compound, symmetry, case, experiment, theory, remark, result
IrPtSi2, Pmc21, -, -, HISS, -, electronic density of states near the Fermi level (within about 0.2 eV) 0.096 states/eV per atom
Cu6MgGe, P4/mmm, -, -, hybrid DFT (HSE06), doubtful: it relaxed to a cell whose proportions differ from the given one's by over 8%, frequency of the lowest Γ-point optical mode (negative values denote imaginary frequencies) 95.93 1/cm
VPt2Se5Te, P3m1, -, -, hybrid DFT (HSE06), -, net magnetic moment μ 0.2 μB/atom
YTaN2O, P4mm, -, -, SevenNet-l3i5+D3(BJ) (machine-learned potential), -, enthalpy of formation -1.9 eV per atom
V3Re2Al, P4/mmm, on the lattice of V3Ta2Al, -, DFT-PBEsol, -, theoretical E_g 0.0 eV
tetragonal ZrTaFe₂Ir₂Ga₂, P4̄m2, -, -, MACE-MPA-0 (machine-learned potential), without LO-TO splitting, maximum zone-center phonon frequency (no LO-TO splitting) 220 1/cm
cubic HfFeRhAl, F4̄3m, -, -, AM05, -, electronic density of states near the Fermi level (within about 0.2 eV) 0.104 states/eV per atom
C2H6N4Se2, P21/c, at 1.5 GPa, -, HSE06+D3, -, frequency of the lowest Γ-point optical mode (negative values denote imaginary frequencies) 61.44 1/cm
V2TiReS8, Pmm2, Pmm2 order with 0% unlike pairs, -, r²SCAN+D3(BJ), -, net magnetic moment μ 0.2 μB/atom
tetragonal Ta₃NbMo₄, P4/mmm, -, -, DFT (r2SCAN), -, average volume per atom 17 Å3/atom
tetragonal Na₂Lu₂SbCl₅, I4/mmm, 1 GPa, -, optB88-vdW, -, average volume per atom 27 Å3/atom
monoclinic Lu₂Cr₂C₃, C2/m, "(100) biaxial strain, ε = -1.6%", -, PET-MAD-S 1.6 (machine-learned potential), -, average volume per atom 12 Å3/atom
Mg2GeS4, Fd-3m, -, -, SevenNet-0 (machine-learned potential), -, average volume per atom 20 Å3/atom
rhombohedral RbFeF₆, R3̄m, -, -, hybrid DFT (HSE06), -, hole effective mass (harmonic mean over directions) 4.789 m0; maximum site-projected spin moment 2.732 μ_B
tetragonal In₃Al₂B₂N₇, I4mm, -, -, DFT-PBEsol, -, theoretical E_g 0.0 eV
hexagonal lead telluride, P6₃/mmc, +2% strain applied along the [0001] axis, "unstrained PbTe (rock salt, Fm-3m): band gap 0.31 eV (300 K)", hybrid DFT (HSE06), -, theoretical E_g 0.5 eV
tetragonal Au₈Ge, I4/mmm, -, -, hybrid DFT (HSE06), -, theoretical E_g 0.0 eV
Mg3Zn4Te7, Cm, -, -, DFT (r2SCAN), -, theoretical smallest direct gap 2.203 eV
orthorhombic NbV₂Sn₆, C222, -, -, DFT (r2SCAN), -, average volume per atom 20 Å3/atom
orthorhombic SrAu₂GeS₂Se₂, P2₁2₁2, -, -, mBEEF, -, theoretical E_g 1.6 eV
InNiF6, R-3, spins alternating (10-10) planes, -, hybrid DFT (HSE06), -, maximum site-projected spin moment 0.865 μ_B
rhombohedral Sn₅Si₈C, R3m, -, -, DFT (r2SCAN), -, enthalpy of formation 0.4 eV per atom
monoclinic Y₄GaAlN₆, C2/m, -, -, DFT-PBEsol, -, hole effective mass (harmonic mean over directions) 0.477 m0
monoclinic CaCoF₅, C2/m, "ε_biax = -3% in the (001) plane, all other strains zero", -, DFT (r2SCAN), -, maximum site-projected spin moment 3.216 μ_B; strain energy E_s 22.77 meV/atom
tetragonal Cu₃SbTe₄, I4̄2m, -, -, optB88-vdW, doubtful: it includes the strain energy of another functional's geometry, enthalpy of formation 0.0 eV per atom
rhombohedral CoAgAl₅, R3m, keeping the CoCuAl₅ lattice, -, DFT (r2SCAN), -, net magnetic moment μ 0.1 μB/atom
monoclinic Au₂Te₂Se, C2/m, -, -, BEEF-vdW, "doubtful: the cells may differ in a second way, such as a distortion that only some of them made, so their differences needn't come from the stated change", enthalpy of formation 0.0 eV per atom
tetragonal Cs₂ZnGeSe₄, P4/nbm, -, -, SevenNet-0 (machine-learned potential), -, bulk modulus K 19 GPa
Ni6N, P-31m, -, -, DFT-PBEsol, -, electronic density of states near the Fermi level (within about 0.2 eV) 1.099 states/eV per atom
tetragonal WMo₂Ni, P4/mmm, -, -, DFT (r2SCAN), -, average volume per atom 14 Å3/atom
AgAu2InBi2, P-4m2, on the lattice of AgAu2InSb2, -, SevenNet-0 (machine-learned potential), doubtful: it relaxed to a cell whose proportions differ from the given one's by over 8%, single-crystal elastic constant C11 94.08 GPa; single-crystal elastic constant C12 69.48 GPa; single-crystal elastic constant C13 75.36 GPa; single-crystal elastic constant C33 97.20 GPa; single-crystal elastic constant C44 -20.95 GPa
monoclinic ScHfFeGe₂, C2/m, -, -, MACE-MPA-0 (machine-learned potential), -, enthalpy of formation -0.6 eV per atom